Calculated properties

Calculations on a Br atom (in Br3Si; bonded to Si, and to Zr of the surface) of reacted SiBr4 (split into Br3Si (on O and Zr) and Br (on Zr)) on bare monoclinic ZrO2(-111) (coverage 0.75 per nm²) with r²SCAN ΔSCF on r²SCAN+rVV10 geometries (remark: not checked against measurements; other products may be lower) yield a Br 3d5/2 BE shift (reference: Br attached to Si in SiBr4 vapor) of -0.76 eV, an initial-state contribution to the bromine 3d5/2 chemical shift from bromine bonded to silicon in SiBr4 vapour of 0.35 eV and a Br 3d5/2 BE shift due to final-state effects, referenced to Br bound to Si in SiBr4 vapor of -1.11 eV.

With DFT (PBEsol), we obtain for diffusion of Ca through the fcc Rh lattice (remark: the same calculation in r2SCAN missed its lab check) an E(substitutional Ca) − E(most stable Ca state there) of 0.00 eV and a relative stability of the Ca_Rh–V_Rh pair (energy above the most stable Ca state there) of 1.56 eV.

With optB88-vdW on rev-vdW-DF2 geometries, we obtain for an ordered monolayer of the carboxylic acid C7H5F9O2 (R-COOH → RCOO* + H*, R = 1H,1H,2H,2H-perfluorohexyl, H* on a surface anion) on bare monoclinic HfO2(001) (1.9 molecules per nm², 1 per cell) (remark: this kind of calculation missed its lab check; such changes were mostly too negative; the surface may rebuild to a lower form; includes a rearrangement of the surface) a coating-induced vacuum level shift without band bending of -0.24 eV.

With LAK on r²SCAN geometries, we obtain for an O atom (neighbours Ga at 1.83 Å (which has 4 O), Zn at 1.94 Å (4 O), In at 2.11 Å (5 O); 3.02 Å from the defect) at an O vacancy (charge +2; the missing O was bonded to 1 In, 2 Ga and 1 Zn; nearest metals Ga at 2.1 Å, Ga at 2.3 Å, In at 2.7 Å, Ga at 3.0 Å and Zn at 3.0 Å) in amorphous phase of In-Ga-Zn-O with 2:1:1 cation stoichiometry (remark: such values missed their lab check; a learned potential made the glass; includes a lasting rearrangement of the glass; the sign means little, as η is near 1) a ¹⁷O quadrupole coupling C_Q (eQV_zz/h) of 3.69 MHz and an EFG asymmetry parameter η of 0.96.

With DLPNO-CCSD(T)/CBS//B3LYP-D4 plus ωB97M-V/SMD solvation, we obtain for the rupture of the Si–N linkage upon HF2⁻ attack on SiF3–N(SiH3)2 (a molecular model of silicon nitride) in aqueous media (microsolvated by 2 extra waters, 1 mol/L etchant, associative route) (remark: this method missed its lab check; ωB97M-V's Si-N barriers are far below those from measured etch rates) a maximum Gibbs energy rise from the reactants or any minimum to a later transition state at 25 °C of 51.3 kJ/mol and a base-10 logarithm of the per-bond Eyring rate in s⁻¹ at 25 °C and an etchant concentration of 1 mol L⁻¹ of 3.8.

Calculations on a surface O atom (bonded to Ga, and to Ti of the adsorbate; 0.3 Å below the adsorbate-free surface's top heavy atom; one of 2 alike) beside the adsorbed product of the step O-H* + O-Ti(OiPr)3* → (O)2Ti(OiPr)2* + iPrOH (earlier: Ti(OiPr)4 binds at O-H and loses OiPr as iPrOH) on amorphous InGaZnO4 with 6.9 OH per nm² (coverage 0.86 per nm²) with r²SCAN ΔSCF on r²SCAN+rVV10 geometries (remark: its lab check passed, but had no case like this; one small patch, and a learned potential made the glass; the surface is metastable, as it has a lower form; the product may have lower forms) yield an O 1s core ionization energy (relative to the vacuum level of the surface with no adsorbate, calibrated using one experimental peak) of 535.08 eV, a XPS chemical shift of O 1s from the substrate component of 0.53 eV, an O 1s BE shift from the substrate line (initial-state part only) of 0.18 eV and an O 1s final-state shift vs. the substrate line of 0.35 eV.

With r2SCAN meta-GGA, we obtain for a Zn atom (bonded to 4 O at 1.90 to 2.12 Å) in amorphous indium-zinc oxide (1:2 In:Zn) (non-defective cell, melt-quench realization 7) (remark: such values missed their lab check; a learned potential made the glass) a QCC C_Q for Zn-67 of 26.5 MHz and an EFG asymmetry parameter η of 0.40.

With r2SCAN meta-GGA, we obtain for S diffusion along the Σ19 (331)[1-10] symmetric tilt grain boundary in fcc Cu (remark: this method missed its lab check) an E(substitutional S) − E(most stable S state there) of 0.01 eV, a relative stability of the S_Cu–V_Cu pair (energy above the most stable S state there) of 0.40 eV and a ΔE_int for S (interstitial or interstitialcy, relative to the most stable S state there) of 0.00 eV.

With DFT (PBEsol), we obtain for the band of the umbrella of CH3 bonded to Si (3 modes per cell) at the reacting site before the step O-SiMe3* + Sn(NMe2)4 → O-Sn(NMe2)3* + SiMe3(NMe2) (earlier: SiMe3(NMe2) binds at O-H and loses NMe2 as HNMe2) on α-cristobalite SiO2(101) with 4.9 single silanols per nm² (1.6 nm² cell) (remark: such values missed their lab check in r2SCAN+rVV10) an intensity-weighted band center in the harmonic approximation of 1216 cm⁻¹.

With G₀W₀@r²SCAN + r²SCAN relaxation energies, we obtain for the C_O defect in distorted-rutile NbO2 in I4_1/a (16f Wyckoff site, 3 Nb neighbours, mean distance 2.04 Å) (remark: a lower state may be missing; a charge may not be stable; the carriers probably lie mostly on the host's atoms; not converged with the cell's size; not checked against measurements) a double acceptor level (-1/-2) above Ev of 0.82 eV.

With HISS, we obtain for a Ge dangling bond (backed by three O) with added Cl near the interface of nitrided GeO2 on Ge(001) (5.1 Å into the amorphous GeO2 from interface 1) (remark: one site in one model; the defect moves or rebonds away from this site; the site was built around H, so may be tight; a lower structure may be missing; not checked against measurements) a Cl binding energy with respect to the isolated atom, Fermi energy at the valence-band edge of Ge (positive if binding is favourable) of 3.41 eV.

Calculations on interstitial P in GaAlSb2 in P-4m2 (an ordered alloy) with r²SCAN+rVV10 with HSE06 band edges (remark: a lower state may be missing; spin-orbit coupling matters here, and is left out; a charge may not be stable) yield a donor level (+1/0) above Ev of 0.39 eV, a donor level (+1/0) below Ec of 0.70 eV, an acceptor level (0/-1) above Ev of 0.52 eV and an acceptor level (0/-1) below Ec of 0.57 eV.

With r2SCAN meta-GGA, we obtain for CoAl in Pm-3m (strained along the (111) plane normal, no lateral cell relaxation) a small-strain longitudinal modulus of 420 GPa.

Calculations on interstitially incorporated Ge in amorphous Ta40W35Si25 (optimized from starting points in the largest free-volume pockets, avg. over sites) with r2SCAN meta-GGA (remark: this method missed its lab check; a learned potential made the glass; an estimate, as the glass settled further at some sites; the glass settled further at some sites; single hops understate the barrier to diffusion) yield an E_sol at the TS of the minimum-barrier hop (vs. bulk Ge) of 2.23 eV.

With LAK on r²SCAN geometries, we obtain for an O atom (bonded to 1 Ga and 3 Zn; 3.63 Å from the defect) at an O vacancy (charge 0; the missing O was bonded to 4 Zn; nearest metals Zn at 1.6 Å, Zn at 1.8 Å, Zn at 1.9 Å, Zn at 2.6 Å and Ga at 3.5 Å) in amorphous phase of In-Ga-Zn-O with 1:3:6 cation stoichiometry (remark: such values missed their lab check; a learned potential made the glass) a ¹⁷O quadrupole coupling C_Q (eQV_zz/h) of 1.39 MHz.

With rev-vdW-DF2, we obtain for an antiparallel bilayer of MgBr2 in AbC CbA stacking (sites lettered from the bottom, anions in capitals) (remark: not checked against measurements; sensitive to the choice of valence shells) a stacking energy with respect to AbC AcB of 51.60 meV per unit cell and an interlayer spacing d (between the facing atomic planes) of 3.825 Å.

Calculations on the decomposition of surface-bound NH3 to surface-bound NH2 and H on Mo(321) with 7.2 coadsorbed Br atoms per nm² (surface cell area 1.11 nm²) with optB88-vdW//rev-vdW-DF2 (remark: not checked against measurements) yield a ΔrE for separately adsorbed species of -0.84 eV.

With HSE06 on r²SCAN+rVV10 geometries, we obtain for layered hexagonal ZnO doped with 8.33 cat% Be, held flat (on a wurtzite-phase (0001) template at 0% epitaxial strain, single quasirandom Zn44Be4O48 supercell) (remark: this method missed its lab check) a calculated band gap Eg (counting any defect levels) of 3.01 eV.

Calculations on a recoiling In atom in InGaAs2 (CuAu-ordered zinc blende structure, bonded to 4 As, 144-atom cell at 0 K, kicked about 3° off [111], 2° from pointing at a bonded neighbour, on a line that passes 0.1 Å from the As atom 2.6 Å ahead, one trajectory after a recoil of 10.9 eV) with HSE06 on r²SCAN geometries (remark: not checked against measurements) yield a trajectory maximum of E_pot − E_pot(perfect crystal) of 9.10 eV.

Calculations on RuCl2(CO)3* → RuCl(CO)3* + Cl* on Ru/Si-terminated CsCl-type RuSi(110) with 4.1 I/nm² preadsorbed (surface cell area 0.97 nm²) with r²SCAN+rVV10//rev-vdW-DF2 (remark: the same calculation in rev-vdW-DF2 missed its lab check on clean surfaces' barriers; it binds differently on the clean surface) yield a coverage-induced shift of the transition-state energy from its clean-surface value, both relative to the gas phase of 2.04 eV.

With LAK on r²SCAN geometries, we obtain for an O atom (bonded to 3 In; 2.96 Å from the defect) at interstitial H (charge -1; as H on metal; nearest metals In at 1.8 Å, In at 1.9 Å, Zn at 2.8 Å, Ga at 2.9 Å and Zn at 3.2 Å) in amorphous phase of In-Ga-Zn-O with 5:1:3 cation stoichiometry (remark: such values missed their lab check; a learned potential made the glass; usually not the lowest form at this charge; the sign means little, as η is near 1) a ¹⁷O quadrupole coupling C_Q (eQV_zz/h) of 4.70 MHz.

With PBEsol ΔSCF on HSE06 geometries, we obtain for an O atom (bonded to 1 Si at 1.62 Å and 1 Hf at 2.02 Å with an angle of 149°; 2.5 Å from the defect's centre; 1.3 Å into the amorphous SiO2 from the interface) at an O vacancy with added 2 H (charge +2; 0.9 Å into the monoclinic HfO2 from the interface) in a stack of (001)-oriented monoclinic HfO2 on amorphous SiO2 (remark: atoms' shifts narrowly missed their lab check; one small model of the interface) an O 1s core-level shift relative to the same atom in the defect-free structure of 0.67 eV, an O 1s binding-energy shift excluding final-state screening, vs. the same atom with no defect of 0.77 eV and a final-state contribution to the O 1s core-level shift relative to the same atom without the defect of -0.10 eV.

With r²SCAN on PBEsol geometries, we obtain for a random distribution of Ge on the Al sublattice of NiAl in Pm-3m (Al-site fraction 24%, overall site fraction 11.8/100) a DOS at EF of 0.34 states/(eV atom).

With r²SCAN+rVV10, we obtain for a neighbouring Fe_Mo + O_S defect pair in a free-standing 2H-MoS2 monolayer (remark: not checked against measurements) a pairing energy for neutral defects (positive if bound) of 0.05 eV.